Computed values

free-standing GeO2 in the rutile structure (P42/mnm, (110) slab, thickness = 6 cation layers), 2 Sc_Ge and 1 V_O in a bare 2×1 cell of 36 Å², dopants in the first subsurface cation layer / r2SCAN+rVV10 (remark: not checked against measurements) / mean change on doping in the bond vectors of cation layer 1, counted from the face near the dopants 0.37 angstrom / mean change on doping in the bond vectors of cation layer 2, counted from the face near the dopants 0.34 angstrom / mean change on doping in the bond vectors of cation layer 3, counted from the face near the dopants 0.05 angstrom / mean change on doping in the bond vectors of cation layer 4, counted from the face near the dopants 0.02 angstrom / mean change on doping in the bond vectors of cation layer 5, counted from the face near the dopants 0.01 angstrom / mean change on doping in the bond vectors of cation layer 6, counted from the face near the dopants 0.00 angstrom
adsorbate layer of NH2 on Ni2Al3(10-11) with Al termination, simulation cell of 1.21 nm² in the surface plane / r2SCAN+rVV10//rev-vdW-DF2 (remark: not checked against measurements) / mean formation energy per adsorbate at 0.8 per nm², against NH3(g) and H2(g) -1.73 eV / mean formation energy per adsorbate at 4.1 per nm², against NH3(g) and H2(g) -1.41 eV / mean formation energy per adsorbate at 5.8 per nm², against NH3(g) and H2(g) -1.25 eV / mean formation energy per adsorbate at 8.3 per nm², against NH3(g) and H2(g) -1.15 eV / mean formation energy per adsorbate at 9.9 per nm², against NH3(g) and H2(g) -1.06 eV
In(CH3)3/GaP(110) (clean surface), undissociated, 0.80 molecules/nm² / RPBE-D3//r2SCAN+rVV10 (remark: the same calculation in r2SCAN+rVV10 missed its lab check; partly dissociated, with a bond stretched by over 18%; at best metastable, as a reacted form is lower in r2SCAN+rVV10) / adsorption energy E_ads (negative = exothermic) -1.27 eV
diamond cubic Si (space group Fd-3m), Cd on Si's site, net spin 1 μB at charge -1 and 0 μB at charge -2 / DD-r2SCAN (remark: the carrier changes its orbital on the way; from an extrapolated curve; such barriers missed their lab check, and real ones can be far lower) / classical barrier for hole capture at charge state -2 (configuration-coordinate diagram) 1.33 eV
hydroxylated wurtzite ZnO(10-10) slab with surface densities of 3.0 terminal OH, 3.0 bridging OH and 3.0 H2O per nm², Si atom (in C3H9Si; bonded to 3 C, and to O of the surface) of reacted SiMe3Cl (split into C3H10OSi (with OH from the slab, with no bond to the surface) and Cl (on Zn)), adsorbate coverage of 0.75 per nm² / PBEsol ΔSCF on r2SCAN+rVV10 geometries (remark: not checked against measurements; other products may be lower) / Si 2p3/2 core-electron binding energy shift (ΔCEBE) from the Si site with 3 C and one Cl as bonded neighbours in an isolated SiMe3Cl molecule -1.30 eV
RuCl2(CO)3 adsorbed on Ru/Si-terminated CsCl-type RuSi(110) precovered with 4.1 I per nm², simulation cell of 0.97 nm² in the surface plane / RPBE//rev-vdW-DF2 (remark: the same calculation in rev-vdW-DF2 missed its lab check on clean surfaces) / E_ads (negative if bound) -0.30 eV
Ge(OH)2F-GeH3 + F⁻ reaction in water (Ge-Ge cleavage, Ge cluster model), associative pathway, 3 additional explicit waters, etchant concentration 1 mol/L / ωB97M-V/SMD//B3LYP-D4 (remark: this method missed its lab check) / Gibbs free energy of intermediate 3 (bond cleaved, new group on the central atom) relative to the separated reactants at 25 °C 111.3 kJ mol⁻¹ / ΔG‡ of TS4 measured from the separated reactants at 25 °C (step with 2 H transfers) 122.6 kJ mol⁻¹ / G_rel of the product complex (25 °C, reference: infinitely separated reactants) -7.8 kJ mol⁻¹
hydroxylated alpha-Al2O3 (0001) carrying 15.3 × 10¹⁴ bridging OH/cm², band of the antisymmetric C-H stretch of CH3 bonded to C (mixed with the C-H stretch of CH2 bonded to two C; 2 modes per cell) at the reacting site after the step O-H* + Si(nPr)Cl3 → O-Si(nPr)Cl2* + HCl, lateral cell size 1.4 nm² / rev-vdW-DF2 (remark: such values missed their lab check in r2SCAN+rVV10; the product may have lower forms) / intensity-weighted band center in the harmonic approximation 2978 cm⁻¹
WN (space group Pm-3m, #221), substitutional Ge impurity at the N site (Ge(N)), chemical potentials bounded by the elemental phases or spontaneous vacancy formation, competing compounds not considered / RPBE on r2SCAN geometries (remark: not checked against measurements) / dissolution energy of Ge from bulk Ge (W-rich) 3.92 eV / dissolution energy of Ge from bulk Ge (N-rich) 4.40 eV
bare (10-10) surface of GaN, band of the Ga-N stretch of N bonded to three Ga and Hf (one mode per cell) at the reacting site after the step Hf(NMe2)4 → Hf(NMe2)3* + NMe2*, lateral cell size 1.0 nm² / r2SCAN+rVV10 (remark: the product may have lower forms) / average interatomic distance in the bonds that stretch 1.988 angstrom / interatomic force constant along the bond axis, from the Cartesian Hessian 6.4 eV/Å² / participation of the named motion in the band 65 %
α-quartz SiO2, pair made of a substitutional Ga impurity at the Si site and a substitutional Mg impurity at the Si site (Ga(Si)–Mg(Si)), charge -1, atom: Ga with 4 O at 1.77 to 1.97 Å, part of the defect / PBEsol ΔSCF on r2SCAN geometries (remark: such values missed their lab check, which had only other elements) / Ga 2p core-level shift with respect to Ga_Si in the -1 charge state 0.82 eV
4H-SiC, pair made of a substitutional Ga impurity at the Si site and interstitial O (Ga(Si)–O(i)), 4H polytype, charge 0, Cs symmetry, local vibrational mode: the highest of 2, mainly a stretch of C-O / r²SCAN / harmonic wavenumber shift Δν on substituting ¹⁸O for ¹⁶O at the defect's oxygen site -31.8 cm⁻¹ / change in harmonic vibrational frequency when carbon-13 replaces one carbon-12 atom 1.36 Å from the defect's oxygen -26.1 cm⁻¹
interstitial O at the (112)[1-10] symmetric tilt grain boundary in C11b MoSi2, one solute atom per 0.82 nm² / GGA-PBEsol (remark: not checked against measurements) / Rice-Wang embrittlement energy per solute atom, signed negative for embrittlers and positive for cohesion enhancers, solute at its lowest-energy site on either fracture surface -2.55 eV
amorphous In-Ga oxide (In:Ga = 1:5), O atom (bonded to 3 Ga; 3.88 Å from the defect) at an O vacancy holding one H (charge +1; as H on metal; the missing O was bonded to 4 Ga; nearest metals Ga at 1.9 Å, Ga at 2.2 Å, Ga at 2.3 Å, Ga at 2.5 Å and Ga at 3.3 Å) / r²SCAN (remark: such values missed their lab check; a learned potential made the glass) / nuclear quadrupole coupling constant C_Q of ¹⁷O 5.54 MHz / asymmetry ηQ of the quadrupole coupling tensor 0.21
chlorinated rutile TiO2(110), with 2.6 terminal Cl and 2.6 bridging Cl per nm², O atom (bonded to H and C, and to Ti of the surface; donating an H bond to Cl) of intact adsorbed EtOH, adsorbate coverage of 0.87 per nm² / r2SCAN ΔSCF on r2SCAN+rVV10 geometries (remark: not checked against measurements) / O 1s core-level binding-energy shift from O bonded to H and C in ethanol vapor 0.39 eV / initial-state part of the O 1s shift (relative to O bonded to H and C in gaseous EtOH) 2.80 eV / final-state (screening) part of the O 1s shift (relative to O bonded to H and C in gaseous EtOH) -2.41 eV
c-In2O3, pair made of a substitutional Zn impurity at the In site and interstitial H (Zn(In)–H(i)), indium site having 6 oxygen neighbours, mean distance 2.19 Å, excess of spin-up over spin-down worth 1 μB at charge +1 and 0 μB at charge 0, charge 0 relaxed to a metastable form / DD-r2SCAN (remark: the carrier changes its orbital on the way; such barriers missed their lab check, and real ones can be far lower) / classical barrier to electron trapping by the defect in charge state +1, from configuration-coordinate curves 0.29 eV / Marcus activation energy for electron capture by the defect in charge state +1 0.44 eV
an extra Ni atom in organosilicate glass (SiCOH) with one methyl group to each Si, mean over cells' lowest sites / r²SCAN (remark: not checked against measurements; the glass is a bond-switching model) / (2+/+) charge transition level above the VBM 0.72 eV / (+/0) charge transition level above the VBM 3.11 eV / acceptor ionization energy (0/-) 4.97 eV
oxygen vacancy close to the interface between amorphous SiO2 and (-201) β-Ga2O3, 5.1 Å into the amorphous SiO2 from interface 1, total charge 0, reaction: Si-Si + a free H atom → Si• + H-Si, or a bridge of H / r²SCAN (remark: one path at one site in one model; the start is hardly a minimum; not checked against measurements) / forward barrier height 0.02 eV / energy difference between final and initial states, E_f − Ei -1.28 eV
monoclinic HfO2 (space group P21/c, #14), pair made of a substitutional Y impurity at the Hf site and interstitial H (Y(Hf)–H(i)), -1 charge state, S = 1/2, symmetry close to C1 / r2SCAN on HSE06 geometries (remark: this charge is never the stable one) / total spin-up minus spin-down population of the H atoms 0.01 electrons / total spin-up minus spin-down population of the Hf atoms 0.64 electrons / total spin-up minus spin-down population of the O atoms 0.35 electrons / total spin-up minus spin-down population of the Y atoms 0.00 electrons
ordered Hf0.5Zr0.5O2 (space group Pc, #7), pair made of a substitutional Sr impurity at the Hf site and a substitutional W impurity at the Hf site (Sr(Hf)–W(Hf)), atomically ordered alloy, global-minimum geometry for each charge state q / HSE (remark: not checked against measurements) / ΔEf (q = 0) at a hydrostatic volume change ΔV/V0 = -1.5% 181 meV / change in defect formation energy at -2% biaxial strain in the (001) plane for charge state 0 292 meV / ΔEf (q = 0) at -1% strain under uniaxial stress along [100] 52 meV / ΔEf (q = 0) at +1% strain under uniaxial stress along [100] -68 meV
a-GaZnO (Ga:Zn = 1:1), O atom (bonded to 2 Ga and 1 Zn; 3.07 Å from the defect) at an O vacancy holding one H (charge +1; as H on metal; the missing O was bonded to 2 Ga and 1 Zn; nearest metals Ga at 1.8 Å, Ga at 2.7 Å, Zn at 3.0 Å, Zn at 3.5 Å and Ga at 3.6 Å) / r²SCAN (remark: such values missed their lab check; a learned potential made the glass) / nuclear quadrupole coupling constant C_Q of ¹⁷O 5.45 MHz / asymmetry ηQ of the quadrupole coupling tensor 0.42
the reaction cyclo[CCH(O)CH2CH2CHCHCH2CH2]* + O* → cyclo[CCH(O)CH2CH2CCHCH2CH2]* + OH* on Ir(100) / harmonic transition-state theory on optB88-vdW//rev-vdW-DF2 (remark: the same calculation in rev-vdW-DF2 missed its lab check on barriers) / log10 of the forward rate constant in site⁻¹ s⁻¹ at 200 °C and unit coverages -0.2 / log10 of the forward rate constant in site⁻¹ s⁻¹ at 300 °C and unit coverages 2.2 / log10 of the forward rate constant in site⁻¹ s⁻¹ at 400 °C and unit coverages 3.8 / log10 of the reverse reaction rate per site in s⁻¹ at unit coverages and 300 °C -2.8
NbC (space group Fm-3m, #225), N bound to the Nb vacancy, 5 Nb neighboring N, with off-lattice displacement of host C / r²SCAN (remark: not checked against measurements) / interstitial N–vacancy binding energy without zero-point correction (positive = attractive) 3.62 eV / Eb of interstitial N to the vacancy (with ZPE, Eb > 0 for attraction) 3.68 eV
reaction Co(iPr-amd)2(g) + 2/3 Si3H8(g) → CoSi2(s) + 4 CH3CCH(g) + 2 CH3CN(g) + 26/3 H2(g) + N2(g), iPr-amd: N,N'-diisopropylacetamidinate / RPBE//rev-vdW-DF2 (remark: this method missed its lab check, putting depositions too far uphill) / electronic reaction energy ΔEr 8.63 eV / ΔG_rxn (200 °C, each gas at 1 bar) -2.94 eV / ΔG_rxn (300 °C, each gas at 1 bar) -4.93 eV / ΔG_rxn (400 °C, each gas at 1 bar) -6.93 eV
Ru(0001), with a quarter layer of O in hcp hollows (2×2), surface O atom (bonded to 2 Ru, and to Ti of the adsorbate; 0.4 Å above the adsorbate-free surface's top heavy atom) beside intact adsorbed TiF4, coverage 0.99 per nm² / RPBE ΔSCF on r2SCAN+rVV10 geometries (remark: its lab check passed, but had no case like this; a bond of the surface opens) / O 1s BE (vs. EF, one-point calibration to experiment) 530.07 eV
Nb2N (space group P-31m, #162), interstitial F (F(i)), P_HF = P_H2 = 1 bar, solid solution only, compounds not considered / r2SCAN+rVV10 on rescaled r2SCAN geometries (remark: not checked against measurements) / log10 of the fluorine solubility (atoms per host atom) at 100 °C -29.9 / log10 of the fluorine solubility (atoms per host atom) at 400 °C -18.9 / log10 of the fluorine solubility (atoms per host atom) at 800 °C -13.6
a-GaZnO (Ga:Zn = 2:1), Zn atom (with a share of the trapped electrons; neighbours O at 1.90, 1.97 and 2.03 Å; nearest metal Ga at 2.46 Å; 1.51 Å from the defect) at an O vacancy (charge 0; the missing O was bonded to 2 Ga and 1 Zn; nearest metals Zn at 1.5 Å, Ga at 1.6 Å, Ga at 1.8 Å, Ga at 3.1 Å and Ga at 3.3 Å) / r²SCAN (remark: a learned potential made the glass) / defect-induced increase in the s-electron population of the atom's sphere 0.06
solid Cr(C4H7)(C5H5)(CO)2 (C4H7 has SMILES C=C([CH2-])C), P21/c molecular crystal with 4 formula units in the primitive unit cell / rev-vdW-DF2 (remark: this method missed its lab check on differences between like compounds) / zero-point energy change on sublimation -4.3 kJ mol⁻¹
Si28B6P4O75 glass (a borophosphosilicate with Si, B and P in the atomic proportions 14:3:2), reaction P-O + H2S → P-SH + H-O of one molecule with one P-O bond, lowest obtained in a survey of bonds of the same type / rev-vdW-DF2 on r2SCAN+rVV10 geometries (remark: the same calculation in r2SCAN+rVV10 missed its lab check on reaction energies; the glass is a bond-switching model) / overall reaction energy from the free gas molecule and guest-free glass to the product (negative if downhill) -0.05 eV
c-BN, substitutional C impurity at the B site (C(B)), charge state -1, Cs symmetry / PBEsol at r2SCAN's lattice / interatomic distance d_C–N from the defect C, averaged over 3 adjacent N atoms 1.480 angstrom
an O vacancy near the interface of amorphous Al2O3 on ZnO(11-20), 5.3 Å into the amorphous Al2O3 from interface 1, total charge +2, reaction: H in the O vacancy + H on a nearby anion → the vacancy + H2 / HISS (remark: one path at one site in one model; not checked against measurements) / activation energy for the reverse reaction, Ea,r 0.97 eV
a Si vacancy with added H near the interface of SiO2 on 4H-SiC(11-20), 2.3 Å into the 4H-SiC from interface 1 / HISS (remark: one site in one model; the defect moves or rebonds away from this site; a broken-symmetry spin state; the passivant doesn't stay bonded at the defect; its rebonding leaves an atom further out short of a bond; its depth differs with its charge; not checked against measurements) / Eb(H) at constant q = 0 (vs. free H atom, Eb > 0 means bound) 3.81 eV